First-principles data

Q: What does r2SCAN+rVV10 give for the (111) surface plane of AgLa$_{4}$Te$_{3}$ [No. 13]?
A: The work function is 2.88 eV.

Task: estimate the PBEsol result for the (221) surface plane of NiSc [No. 221] (NM calculation).
Answer: work function 3.40 eV

Task: estimate the r2SCAN result for the (0001) surface plane of InLaNi$_{5}$ [No. 194].
Answer: work function 2.82 eV

Q: What does r2SCAN give for the (02$\bar{2}$1) surface plane of Mo$_{4}$Sc$_{3}$ [No. 166]?
A: The work function is 3.43 eV.

Task: estimate the r2SCAN result for the (12$\bar{3}$2) surface plane of Hf$_{2}$Ir$_{3}$V [No. 166].
Answer: work function 4.04 eV

Q: What does r2SCAN give for the (10$\bar{1}$1) surface plane of D019 Co$_{3}$Pt?
A: The work function is 4.48 eV.

Task: estimate the r2SCAN result for the (10$\bar{1}$) surface plane of BeHo$_{6}$S$_{5}$ [No. 12].
Answer: work function 2.81 eV

Q: What does r2SCAN give for the (210) surface plane of HfSb [No. 198]?
A: The work function is 4.39 eV.